Calculated properties

DFT (PBEsol) predicts that monoclinic ordered Ge0.75Sn0.25 (space group C2/m) has an E_form of 0.1 eV atom⁻¹. SevenNet-0 (machine-learned potential) gives HfSnSi2O8 (space group I-4m2) a transverse sound velocity v_t of the polycrystalline aggregate of 3.894 km/s and a Debye temperature from elastic wave velocities of 581.5 K. SevenNet-l3i5 (machine-learned potential) predicts that orthorhombic GaMn2B(010) (space group Pmn2_1) (12.9 Å film) has a surface energy of 1.1 J/m^2. DFT (PBEsol) predicts that a substitutional nitrogen impurity at the oxygen site (N_O) (6-fold site) in tetragonal ZrHfSr2O6 (space group I4/m) (1 in 24) has a total spin moment per cell of 1 μ_B and a highest spin magnetic moment among all atomic sites of 0.509 μ_B. DFT (PBE) predicts that rock-salt scandium nitride(110) (space group Fm-3m) (12.8 Å film) has an E_vac − E_VBM of 3.3 eV. r2SCAN meta-GGA predicts that MgAl (space group Pmma) has a volume of 19 Å3/atom. GFN1-xTB (tight binding) gives Al7GaP2As6 (space group Imm2) a compression modulus of 67 GPa. DFT-LDA predicts that a two-dimensional (2D) nanosheet of trigonal Pt3Se4Te2 (space group P3m1) (2 layers) has a near-Fermi-level density of states (DOS, window half-width ≈ 0.2 eV) of 0.312 states/eV per atom. DFT (PBEsol) predicts that trigonal Mo2Nb (space group P-3m1) has an E_form of -0.1 eV atom⁻¹. PET-MAD-S 1.6 (machine-learned potential) predicts that orthorhombic Ti4C2TeSe3 (space group Amm2) (remark: doubtful: it includes the strain energy of another functional's geometry) has a formation energy referenced to the I4/mmm phases of Ti2CTe2 and Ti2CSe2 of -4.655 meV/atom. DFT (PBEsol) gives a two-dimensional (2D) nanosheet of GaBi2SbS6 a frequency of the highest optical mode at Γ in the computed cell of 307.1 cm⁻¹. HSE06@PBE predicts that trigonal BiTeI (bismuth telluroiodide) (space group P3m1) has a calculated direct band gap of 1.693 eV. Experiment gives BiTeI (P-3m1) a band gap of 0.38 eV. DFT (PBEsol) predicts that the (010) surface of orthorhombic NiGe (space group Pnma) (5.2 Å film) has a surface energy of 1.7 J/m^2. LAK predicts that neutral tin on the antimony site (Sn_Sb) in a sheet of ScSnSbTe4 (28-atom cell) has a calculated maximum gap around the Fermi energy of 0.457 eV and a calculated HOMO-LUMO gap of 0.000 eV. HSE06 hybrid DFT gives a substitutional tin impurity at the gallium site (Sn_Ga) in chalcopyrite silver gallium telluride (1 in 8) a highest spin magnetic moment among all atomic sites of 0.100 μ_B. DFT (PBE) gives trigonal Al3As2Sb(11-20) (space group P3m1) (8.3 Å film) an E_vac − E_VBM of 5.1 eV. DFT (PBEsol) gives the (11-20) surface of WC-type NbN (space group P-6m2) (8.8 Å film) a near-Fermi-level density of states (DOS, window half-width ≈ 0.2 eV) of 0.559 states/eV per atom. r2SCAN meta-GGA gives a (001) slab of orthorhombic CoB (cobalt monoboride) (space group Pnma) (7.8 Å film) a DOS at the Fermi level of 0.516 states/eV per atom. PBE0@PBE gives Sn2SiGeO8 (space group Immm) a calculated maximum gap around the Fermi energy of 4.131 eV and a calculated HOMO-LUMO gap of 4.131 eV. r2SCAN+D3(BJ) predicts that the neutral sulfur self-interstitial (S_i) in orthorhombic Mo2SBr2 (space group Cmcm) (30-atom cell) has a calculated maximum gap around the Fermi energy of 1.220 eV and a calculated HOMO-LUMO gap of 1.220 eV. When Mo2SBr2 (Cmcm) is measured, the band gap is 1.64 eV (single crystal, 298 K, cleaved surface, p-type, scanning tunneling spectroscopy). DFT (PBEsol) predicts that alpha-PbO2-type germania(001) (4.8 Å film) has an E_vac − E_VBM of 8.3 eV. DFT-LDA gives a neutral Sb-on-Te antisite (next to 3 Sb and 3 Sn) in SnBiSbTe4 (space group R3m) (28-atom cell, from the pure elements) (remark: doubtful: it includes the strain energy of another functional's geometry) an energy of formation of 0.8 eV. DFT (PBE) gives MgCd2Zn3O6 (space group R3) an a of 5.904 Å and a lattice parameter c of 16.44 Å. PET-OMat-S (machine-learned potential) predicts that tetragonal Ga2Li2SiGe (space group P-4m2) has a compression modulus of 61 GPa.